Computed values

crystal & case & method & remark & thermochemical reaction threshold ΔE(0 K) [eV] \\
\hline
gas-phase dissociative ionization e⁻ + V(NMe2)2 → V(NMe2) + NMe2⁺ (rearranged) + 2 e⁻ & - & CCSD(T)//ωB97X-D3(BJ) & not checked against measurements & 9.24 \\
gas-phase dissociative electron attachment e⁻ + SbMe2(OSiMe3) → SbMe(OSiMe3)⁻ + CH3 & - & PBE0-D3(BJ)//ωB97X-D3(BJ) & not checked against measurements & 1.42 \\
the gas-phase ion-pair formation e⁻ + CoCp(CO)(SMe2) → Co(CO)(SMe2)⁺ + Cp⁻ + e⁻ & - & ωB97M-V//ωB97X-D3(BJ) & not checked against measurements; a ground state's spin is unsure & 6.90 \\
gas-phase EI fragmentation BCl2(NC4H8) + e⁻ → [NC4H8]⁺ (rearrangement ion) + BCl2 + 2e⁻ & ligand: pyrrolidino & ωB97M-V//ωB97X-D3(BJ) & not checked against measurements & 10.66 \\
the gas-phase ion-pair formation e⁻ + Hf(NHtBu)(OMe)3 → Hf(OMe)3⁻ + NHtBu⁺ (rearranged) + e⁻ & - & ωB97M-V//ωB97X-D3(BJ) & not checked against measurements & 8.93 \\
the gas-phase dissociative ionization e⁻ + SnMe3(GeH3) → SnMe3⁺ + GeH3 + 2 e⁻ & - & CCSD(T)//ωB97X-D3(BJ) & not checked against measurements & 9.19 \\
the gas-phase ion-pair formation e⁻ + P(NH2)(NHtBu)2 → P(NH2)(NHtBu)⁻ + NHtBu⁺ (rearranged) + e⁻ & - & ωB97M-V//ωB97X-D3(BJ) & not checked against measurements & 7.70 \\
the gas-phase dissociative ionization e⁻ + LaCl3(py) → LaCl2(py) + Cl⁺ + 2 e⁻ & py: pyridine & r2SCAN-D4//ωB97X-D3(BJ) & not checked against measurements & 18.02 \\
gas-phase dissociative ionization e⁻ + MnCp(CO)(OH2) → MnCp(CO)⁺ + H2O + 2 e⁻ & - & B2GP-PLYP-D3(BJ)//ωB97X-D3(BJ) & not checked against measurements; a ground state's spin is unsure; spin-contaminated & 6.14 \\
the gas-phase dissociative ionization e⁻ + SiMe2(OtBu) → SiMe(OtBu)⁺ + CH3 + 2 e⁻ & - & CCSD(T)//ωB97X-D3(BJ) & not checked against measurements & 9.83 \\
the gas-phase dissociative ionization e⁻ + MgH(NEt2) → MgH⁺ + NEt2 + 2 e⁻ & - & B2GP-PLYP-D3(BJ)//ωB97X-D3(BJ) & not checked against measurements & 10.04 \\
gas-phase dissociative electron attachment e⁻ + MnCp(CO)2(NH3) → MnCp(CO)(NH3)⁻ (as loosely held pieces) + CO & - & B2GP-PLYP-D3(BJ)//ωB97X-D3(BJ) & not checked against measurements; the double hybrid and the other functionals disagree & 2.72 \\
gas-phase dissociative ionization e⁻ + PdCp2 → PdCp + Cp⁺ + 2 e⁻ & - & ωB97M-V//ωB97X-D3(BJ) & not checked against measurements; a ground state's spin is unsure; a structure keeps a stray imaginary mode & 10.63 \\
gas-phase dissociative electron attachment e⁻ + PPhCl2 → PCl2 + Ph⁻ & - & CCSD(T)//ωB97X-D3(BJ) & not checked against measurements & 2.34 \\
the gas-phase dissociative ionization e⁻ + As(OH)(OiPr)2 → As(OiPr)2 + OH⁺ + 2 e⁻ & - & ωB97M-V//ωB97X-D3(BJ) & not checked against measurements & 16.86 \\
the gas-phase dissociative ionization e⁻ + Sc(NEtMe)2(OH) → Sc(NEtMe)(OH) + NEtMe⁺ (rearranged) + 2 e⁻ & - & PBE0-D3(BJ)//ωB97X-D3(BJ) & not checked against measurements & 8.82 \\
gas-phase ion-pair formation e⁻ + PMe2(OiPr) → PMe2⁻ + OiPr⁺ (rearranged) + e⁻ & - & ωB97M-V//ωB97X-D3(BJ) & not checked against measurements & 8.66 \\
gas-phase dissociative electron attachment e⁻ + GaF3(OMe2) → GaF3⁻ + Me2O & - & CCSD(T)//ωB97X-D3(BJ) & not checked against measurements & -0.41 \\
gas-phase dissociative ionization e⁻ + FeCpEt(CO)2 → FeCp(CO)2 + C2H5⁺ + 2 e⁻ & - & B2GP-PLYP-D3(BJ)//ωB97X-D3(BJ) & not checked against measurements; spin-contaminated & 10.11 \\
gas-phase ion-pair formation e⁻ + PMe2(NiPr2) → PMe2⁻ + NiPr2⁺ (rearranged) + e⁻ & - & PBE0-D3(BJ)//ωB97X-D3(BJ) & not checked against measurements & 6.94 \\
gas-phase dissociative electron attachment e⁻ + Ga(NH2)(NHtBu)2 → Ga(NHtBu)2⁻ + NH2 & - & ωB97M-V//ωB97X-D3(BJ) & not checked against measurements & 2.16 \\
the gas-phase dissociative ionization e⁻ + WCl5(NEt2) → WCl5 + NEt2⁺ (rearranged) + 2 e⁻ & - & ωB97M-V//ωB97X-D3(BJ) & not checked against measurements & 7.01 \\
gas-phase dissociative ionization e⁻ + Zn(NMe2) → Zn + NMe2⁺ (rearranged) + 2 e⁻ & - & ωB97M-V//ωB97X-D3(BJ) & not checked against measurements & 6.08 \\
gas-phase dissociative ionization e⁻ + IrMe(CO)3 → Ir(CO)3 + CH3⁺ + 2 e⁻ & - & CCSD(T)//ωB97X-D3(BJ) & not checked against measurements & 12.67 \\
gas-phase dissociative ionization e⁻ + LaH(iPr)2 → LaH(iPr)⁺ + iPr + 2 e⁻ & - & PBE0-D3(BJ)//ωB97X-D3(BJ) & not checked against measurements & 7.35 \\
the gas-phase dissociative electron attachment e⁻ + ScCl3(NMe3) → ScCl3⁻ + NMe3 & - & r2SCAN-D4//ωB97X-D3(BJ) & not checked against measurements & -0.03 \\
gas-phase dissociative electron attachment e⁻ + Pt(CO)2(NCMe) → Pt(CO)(NCMe)⁻ (rearranged) + CO & NCMe: acetonitrile & CCSD(T)//ωB97X-D3(BJ) & not checked against measurements & 0.04 \\
the gas-phase dissociative electron attachment e⁻ + MnCp(CO)2(CNMe) → Mn(CO)2(CNMe) + Cp⁻ & CNMe: methyl isocyanide & ωB97M-V//ωB97X-D3(BJ) & not checked against measurements; the double hybrid and the other functionals disagree & 2.60 \\
the gas-phase dissociative ionization e⁻ + YCp2H → YCpH⁺ + Cp + 2 e⁻ & - & ωB97M-V//ωB97X-D3(BJ) & not checked against measurements & 10.04 \\
fragmentation of an isolated TaCl4(NH2) molecule into TaCl4⁻ and NH2 upon electron attachment & - & CCSD(T)//ωB97X-D3(BJ) & not checked against measurements; a ground state's spin is unsure & 1.85 \\
gas-phase ion-pair formation e⁻ + ZrCl3(NMe2) → ZrCl3⁻ + NMe2⁺ (rearranged) + e⁻ & - & B2GP-PLYP-D3(BJ)//ωB97X-D3(BJ) & not checked against measurements; a ground state's spin is unsure; spin-contaminated & 8.43 \\
gas-phase dissociative ionization e⁻ + Sn(iPr)(NMe2) → Sn(iPr) + NMe2⁺ (rearranged) + 2 e⁻ & - & r2SCAN-D4//ωB97X-D3(BJ) & not checked against measurements & 8.57 \\